Within r²SCAN, a neutral vacant tellurium site (site 3 of 3) in monoclinic Pd3AuTe8 (space group #12) (36-atom host supercell) is found to have a mean radial shift ⟨Δr⟩ of the defect's first neighbours (negative if inward) of 0.087 Å and a maximum host-atom displacement of 0.198 Å.
Within HSEsol, the (0 0 1) facet of orthorhombic Pd8InGa2 (space group #71) (slab thickness = 12.1 Å) is found to have a work function φ of 4.88 eV.
Lead on the bismuth site (next to 3 Bi and 3 Se) in trigonal SnBiSe (space group #156) (1 of 8 replaced) was studied in rVV10, where its substitution energy E_sub equals 0.24 eV.
Within PBEsol+D3, the (1 0 0) facet of monoclinic In4AlP2Sb3 (space group #5) (slab thickness = 14.6 Å) is found to have a VBM depth below vacuum of 4.16 eV.
A neutral vacant platinum site (next to 1 Ca, 4 Pt, 3 Sn and 3 Y) in hexagonal CaYPt4Sn2 (space group #187) (relative to the pure elements, supercell of 32 atoms) was studied in LDA (remark: doubtful: it includes the strain energy of another functional's geometry), where its formation energy equals 1.67 eV.
A (10-10)-oriented slab of La6In2Sb (~8 Å thick, indexed on the ordered crystal's axes, outermost In replaced by Al) was studied in vdW-DF3-opt2, where its density of states N(E) averaged over approximately EF ± 0.2 eV equals 1.581 states/eV per atom.
Within HSE, rhombohedral MgCd4Se2Te3 (space group #160) is found to have a lattice parameter a of 4.508 Å, a unit cell dimension c of 55.21 Å, a mass density of 5.202 g/cm^3, an average nearest-neighbor distance ⟨dNN⟩ of 2.732 Å and a min. internuclear distance of 2.658 Å.
Within HSE, monoclinic Sr4SiGe3F4 (space group #6) is found to have a mean atomic volume of 20.8 A^3/atom.
tetragonal Fe5AgGe2 (space group #115) (intermediate pair configuration) was studied in PBEsol+DMFT, where its largest paramagnetic-state d-shell local moment at long times equals 2.427 μ_B and its highest instantaneous on-site magnetic moment of the d electrons equals 2.662 μ_B.
Within HISS+SOC, a neutral Se vacancy in PbSnSSe (space group P2/m) (32-atom cell) is found to have a calculated widest band gap in the vicinity of the Fermi level of 0.263 eV and a calculated E_LUMO − E_HOMO of 0.263 eV.
monoclinic Sc6Hf3TiN8 (space group #8) was studied in MACE-MPA-0 (machine-learned potential), where its mean atomic volume equals 12.8 A^3/atom.
The (1 1 0) facet of tetragonal RhNiCu4 (space group #123) (slab thickness = 5.4 Å) was studied in LDA (remark: doubtful), where its work function φ equals 5.05 eV.